| formula | space group | case | method | remark | result |
|---|---|---|---|---|---|
| single O adatom on clean TaC(100) | - | - | rev-vdW-DF2 | the same calculation in r2SCAN+rVV10 missed its lab check on barriers | lowest hopping diffusion barrier 1.188 eV |
| Co/Si-terminated CoSi(100) with one Co atom 3.0 Å below the surface replaced by Ir | - | - | rev-vdW-DF2 | this method missed its lab check on pure metals | energy of segregation from the corresponding site 4.3 Å deep to this site (negative if favorable) -0.11 eV |
| hexagonal La2O3 | - | Zn(La) center, charge -2, spin 1/2, about Cs symmetry, nucleus: Zn with 3 O at 2.13 to 2.14 Å, part of the defect and with the most spin | DD-PBE0 on HSE06 geometries | this charge is never the stable one; the isotropic part lacks core polarization | a_iso(⁶⁷Zn) 849 MHz; ⁶⁷Zn dipolar hyperfine coupling T (A∥ = a_iso + 2T) 9.11 MHz |
| RhSi | Pnma, No. 62 | Ca(Rh) center, rich limits from the elemental reference phases or the onset of spontaneous vacancy formation, neglecting secondary compound phases | RPBE on r2SCAN geometries | not checked against measurements | defect formation energy of dissolved Ca, Rh-rich chemical potentials, bulk Ca reference 3.41 eV; defect formation energy of dissolved Ca, Si-rich chemical potentials, bulk Ca reference 1.83 eV |
| GaP (space group F-43m) doped with Ge to 1.5×10²¹ cm⁻³ (6.25% substitution of Ga) | - | without spin-orbit coupling, periodic arrangement of neutral dopant atoms, undoped bulk r2SCAN cell dimensions | r²SCAN | the same calculation in HSE06 missed its lab check; the sampled k-points may miss some valleys | m*_opt (undoped host + jellium, same electron concentration) 0.401 m_0; unscreened Drude plasma energy with the dopants replaced by jellium at the same free-electron density 2.30 eV |
| amorphous In-Ga-Zn-O (In:Ga:Zn = 1:4:1) | - | Ga atom (bonded to 5 O; 3.25 Å from the defect) at interstitial H (charge +1; as a hydroxyl; nearest metals Zn at 2.5 Å, Ga at 2.6 Å, In at 2.6 Å, Ga at 2.8 Å and Ga at 2.8 Å) | HSE06 on r2SCAN geometries | such values missed their lab check; a learned potential made the glass; includes a lasting rearrangement of the glass | NQCC C_Q for Ga-71 -38.4 MHz |
| Al2Sc | Fd-3m | interstitial C next to a vacancy of Sc | r²SCAN | a host atom left its site as it relaxed; only metastable, as the same atoms are lower as a pair | point-defect relaxation volume from a 192-site supercell calculation 6.5 Å^3; d_min(defect–Al) 2.06 Å; C defect to vacant-site-center distance 1.64 Å |
| Si36O75H6 model of amorphous SiO2 with a 1:6 OH-to-Si ratio | - | reaction Si-O + CH3OH → Si-OCH3 + H-O of one molecule with one Si-O bond, a single 1.61 Å bond, picked for its low product energy, between the attacked Si (bound to 4 O) and the leaving O (bound to 2 Si, bond angle 141°) | r2SCAN+rVV10 | barely checked against measurements; the glass is a bond-switching model; probably about 0.2 eV too low, to judge by coupled cluster on molecules | energy of the transition state with respect to the separated reactants (free molecule and glass) 0.51 eV; barrier height from the molecule's lowest-energy configuration adjacent to the bond 0.85 eV |
| NiSi2 | Fm-3m, No. 225 | copper diffusion by exchange with a vacancy, substitutional on the Ni site, paired with V_Ni | RPBE on r2SCAN geometries | not checked against measurements; an upper bound; activation energies built on it missed their lab check | Em (3D) 2.91 eV; E_saddle,max (solute hops) − E_min (solute–vacancy pair) 2.28 eV |
| Al2SbAs | P-4m2 | Sn on Sb's site, an ordered alloy | DD-RSH-CAM | this method missed its lab check on levels | zero-phonon line for electron capture in charge state 0 0.83 eV; reorganisation energy λ for electron capture by a centre of charge 0 0.26 eV; average phonon energy ⟨ħω⟩ for electron trapping at a defect of charge 0 35 meV; lower bound on the Huang–Rhys factor S for electron capture in charge state 0 7.4; configuration-coordinate crossing-point barrier for electron capture by the 0 charge state 0.32 eV; peak photon energy emitted if electron capture by the 0 charge state is radiative 0.57 eV |
| a shorted capacitor of wurtzite Ga0.67Sc0.33N (0001) between Rh-ended RhAl(001) electrodes | - | 8 cation planes thick, ordered alloy with zigzag chains of the rarer cation, CsCl-type RhAl strained to fit the film, abrupt single-domain model | PBEsol with a finer k-mesh on r2SCAN+rVV10 geometries | the same calculation in r2SCAN+rVV10 missed its lab check; includes any change in the interface's bonding | ΔφBn on switching P from pointing toward the electrode to pointing away from it 0.45 eV |
| clean Al(111) surface | - | O atom (bonded to C, and to Al of the surface) of intact adsorbed HCOOH, surface concentration Γ = 0.91 nm⁻² | r2SCAN+rVV10 | - | O–C bond length 1.36 Å; O(adsorbate)-Al(surface) bond distance 1.80 Å; height along the surface normal, measured from the adsorbate-free slab's topmost heavy atom 1.9 Å |